Computed values

Ta5Ga2C3 (R-3m) / PBEsol / density of states within about 0.2 eV of the Fermi energy: 0.234 states/eV per atom
MgInSnSb (P4mm) / PBEsol / density: 6.295 g/cm³ / mean distance to the closest neighbouring atom: 3.163 angstrom / lattice constant a: 3.263 angstrom / c lattice constant: 9.404 angstrom / mean distance d<sub>avg</sub> of the 12 nearest atoms from the Sb site: 3.284 angstrom
rhombohedral ordered Cd<sub>0.75</sub>Zn<sub>0.25</sub>Se<sub>0.5</sub>Te<sub>0.5</sub> (R3m, No. 160) / PET-OMat-S (machine-learned potential) / formation energy: -0.53 eV/atom
hexagonal Ti<sub>3</sub>AlN<sub>2</sub> (P6<sub>3</sub>/mmc, No. 194) / r²SCAN / volume per atom: 11.9 A^3/atom
tetragonal BaScTe<sub>2</sub>F (P4/mmm, No. 123) / TASK / hole effective mass (harmonic mean over directions): 0.374 m_e
monoclinic Y<sub>3</sub>Te<sub>2</sub>S<sub>2</sub> (C2/m, No. 12) / PET-MAD-S 1.6 (machine-learned potential) / formation energy: -2.03 eV/atom
hexagonal tantalum monophosphide (TaP) (P-6m2, No. 187) / PET-OMat-S (machine-learned potential) / θ<sub>D</sub> from elastic constants: 444.1 K
triclinic Mg<sub>2</sub>ZnCoF<sub>8</sub> (P-1, No. 2) / r²SCAN / lattice constant a: 4.658 angstrom / lattice constant b: 5.575 angstrom / c lattice constant: 5.576 angstrom / density: 4.033 g/cm³ / mean distance to the closest neighbouring atom: 1.984 angstrom / smallest first-neighbour distance of cobalt: 1.998 angstrom
trigonal MgHg<sub>2</sub>STe<sub>2</sub> (P3m1, No. 156) / SG4 / formation energy: -0.40 eV/atom
orthorhombic GeBi<sub>2</sub>S<sub>2</sub>Te<sub>2</sub> (Pmm2, No. 25), at 1 GPa / PET-OMat-S (machine-learned potential) / volume per atom: 30.6 A^3/atom
orthorhombic Ta<sub>2</sub>CoAg (Pmm2, No. 25), on the lattice of Mo2CoAg / r²SCAN / density of states within about 0.2 eV of the Fermi energy: 0.919 states/eV per atom / ⟨v<sub>F</sub>⟩: 3.012 10⁵ m/s
tetragonal ordered TiTa<sub>0.5</sub>Nb<sub>0.5</sub>CuAl<sub>5</sub> (I4/mmm, No. 139) / MACE-MPA-0 (machine-learned potential) / bulk modulus B<sub>0</sub>: 143 GPa
tetragonal Sr<sub>2</sub>Fe<sub>2</sub>OSe<sub>2</sub>F<sub>2</sub> (I4/mmm, No. 139), no spin / AM05+U / theoretical minimum vertical band gap: 0.587 eV
CdS (R-3m) / rev-vdW-DF2 / hole effective mass (harmonic mean over directions): 0.352 m_e / arithmetic mean of the Voigt and Reuss shear moduli: 9.91 GPa / E<sub>Hill</sub>: 26.70 GPa / elastic stiffness c11: 81.76 GPa / elastic stiffness c12: 45.00 GPa; vs measured: CdS (P63mc): hole mass = 0.8 m_e (300 K), shear modulus = 15 GPa; CdS (hexagonal, P63mc): Young's modulus = 42 GPa (293 K, polycrystal average from single-crystal data)
cubic La<sub>6</sub>Al<sub>2</sub>NO (Fm-3m, No. 225), -3% biaxial strain in the (110) plane, other dimensions held / PBEsol (remark: doubtful) / density of states within about 0.2 eV of the Fermi energy: 0.445 states/eV per atom
rhombohedral TiAlCu<sub>3</sub> (R-3m, No. 166), R-3m order with 37% unlike pairs / PBEsol+DMFT / largest long-lived d-shell local moment in the paramagnetic state: 0.240 μB / largest equal-time local magnetic moment of any d shell: 1.695 μB / QP mass enhancement: 1.171